With r2SCAN, we obtain for beta-Ag₂HgI₄ a calculated density of 5.74 g/cm³, a decomposition energy (negative if stable) of -4 meV per atom and a cohesion energy of 1.94 eV/atom. When it is measured, the density is 5.93 g/cm³.
Calculations on LaAuCN₂ (space group P2₁/m) with r2SCAN yield a calculated density of 7.34 g/cm³, a decomposition energy (negative if stable) of 87 meV per atom and a cohesion energy of 5.70 eV/atom.
Calculations on SiI₃ (space group R-3) with rev-vdW-DF2 yield a calculated density of 4.17 g/cm³ and a decomposition energy (negative if stable) of -17 meV per atom.
Calculations on Ta₆Ni₅B₄ (space group Imm2) with PBE yield a calculated density of 12.98 g/cm³, a decomposition energy (negative if stable) of 55 meV per atom, a cohesion energy of 7.06 eV/atom and a N(E_F) of 0.56 per eV per atom.
Calculations on HfVSi (space group P4/nmm) with PBE yield a calculated density of 8.89 g/cm³, a decomposition energy (negative if stable) of -79 meV per atom, a cohesion energy of 6.18 eV/atom and a N(E_F) of 0.43 per eV per atom.
Calculations on PaRh2Ga (space group P63/mmc) with r2SCAN yield a calculated density of 11.84 g/cm³, a decomposition energy (negative if stable) of 28 meV per atom, a cohesion energy of 5.89 eV/atom and a N(E_F) of 0.71 per eV per atom.
Calculations on Ca₂TiReO₆ (space group P2₁/c) with r2SCAN yield a calculated density of 5.95 g/cm³ and a cohesion energy of 6.23 eV/atom.
With r2SCAN, we obtain for La2AlGe2 (space group Cmcm) a calculated density of 5.91 g/cm³, a decomposition energy (negative if stable) of 24 meV per atom, a cohesion energy of 4.68 eV/atom and a N(E_F) of 0.35 per eV per atom.